[r2SCAN meta-GGA] Zn2SnO4 (P4122) with Ce on 6.25% of the Zn sites (1.5×10²¹ cm⁻³), periodic array of neutral dopants, site beside 4 O, at the undoped r2SCAN lattice, site symmetry 2, no spin-orbit coupling (remark: not checked against measurements): mean energy of the lowest majority-spin Ce f level in the conduction band (above the valence band edge) = 3.08 eV, bottom of the lowest majority-spin Ce f level in the conduction band (above the valence band edge) = 3.08 eV, top of the lowest majority-spin Ce f level in the conduction band (above the valence band edge) = 3.09 eV, filling of the lowest majority-spin Ce f level in the conduction band = 100 %, share on Ce of the lowest majority-spin Ce f level in the conduction band = 98 %